Simulation summary

YCaSeS (space group R3m, No. 160) (+3.6% shear deformation between [0001] and [1-100]) was studied in DFT-HSE06 (remark: without LO-TO splitting), where its maximum zone-center phonon frequency (no LO-TO splitting) equals 296 cm^-1. Within DFT-PBEsol, Ca3BaSe4 (space group P4/mmm, No. 123) (at p = 2 GPa) (remark: without LO-TO splitting) is found to have a maximum zone-center phonon frequency (no LO-TO splitting) of 241 cm^-1. Al4CN2O (space group I-42m, No. 121) (at p = 12 GPa) was studied in DFT-r2SCAN (remark: without LO-TO splitting), where its maximum zone-center phonon frequency (no LO-TO splitting) equals 896 cm^-1. Within DFT-r2SCAN, Ag2Zn2In2TeSe5 (space group P1) (remark: without LO-TO splitting) is found to have a maximum zone-center phonon frequency (no LO-TO splitting) of 228 cm^-1. Within GFN1-xTB (tight binding), MoSi4C5 (space group P3m1, No. 156) (remark: without LO-TO splitting) is found to have a maximum zone-center phonon frequency (no LO-TO splitting) of 768 cm^-1. isokite (MgCaPO4F) was studied in r2SCAN+D4 (remark: without LO-TO splitting), where its maximum zone-center phonon frequency (no LO-TO splitting) equals 1072 cm^-1. Within DFT-r2SCAN, AuSrAs (space group P63/mmc, No. 194) (remark: without LO-TO splitting) is found to have a maximum zone-center phonon frequency (no LO-TO splitting) of 158 cm^-1. ZrTi2SnS8 (space group P2/m) (+1.5% biaxial strain in the (001) plane) was studied in rVV10 (remark: without LO-TO splitting), where its maximum zone-center phonon frequency (no LO-TO splitting) equals 339 cm^-1. Pb5Te3SSe (space group Cm, No. 8) was studied in DFT-HSE06 (remark: without LO-TO splitting), where its maximum zone-center phonon frequency (no LO-TO splitting) equals 172 cm^-1. Within DFT-PBEsol, W3Ta2Mo (space group P4/mmm, No. 123) (remark: without LO-TO splitting) is found to have a maximum zone-center phonon frequency (no LO-TO splitting) of 255 cm^-1. Within MACE-MPA-0 (machine-learned potential), Co3Ni2Pt (space group P4/mmm, No. 123) (remark: without LO-TO splitting) is found to have a maximum zone-center phonon frequency (no LO-TO splitting) of 233 cm^-1. CuY2Ca (space group P4/mmm, No. 123) was studied in DFT-PBEsol (remark: without LO-TO splitting), where its maximum zone-center phonon frequency (no LO-TO splitting) equals 145 cm^-1. RhSrKF6 (space group P312, No. 149) ((11-20) plane strained biaxially by +1.5%) was studied in DFT-PBEsol (remark: without LO-TO splitting), where its maximum zone-center phonon frequency (no LO-TO splitting) equals 518 cm^-1. Al2Ag2STeSe2 (space group C2, No. 5) ((001) biaxial strain, ε∥ = +1%, ε⊥ = 0) was studied in DFT-PBEsol (remark: without LO-TO splitting), where its maximum zone-center phonon frequency (no LO-TO splitting) equals 391 cm^-1. NbVPt2 (space group P4/mmm) was studied in DFT-r2SCAN (remark: without LO-TO splitting), where its maximum zone-center phonon frequency (no LO-TO splitting) equals 244 cm^-1. TiSi2-type Al2Ru (at p = 2 GPa) was studied in DFT-PBEsol (remark: without LO-TO splitting), where its maximum zone-center phonon frequency (no LO-TO splitting) equals 477 cm^-1.